Calculated properties

* triclinic TlTaH₂Cl₈ (space group #2): r²SCAN+rVV10 shifted to the HSE06 gap refractive index at 589 nm for light polarized at 27° to b 1.96, refractive index for 589 nm light polarised at an angle of 39° to the a-axis 1.99, refractive index at 589 nm at 33° to the c axis 2.09